First-principles data

YWN3 (yttrium tungsten nitride) [R3c] (-1% [11-20] uniaxial strain) was studied in TPSS, where its calculated minimum direct energy gap equals 1.734 eV.
Within DFT (PBEsol), Ta3MoO6 (tantalum molybdenum oxide) [R3] (cell parameters taken from V3MoO6) (remark: without LO-TO splitting) is found to have a top zone-centre optical mode of 830 cm^-1.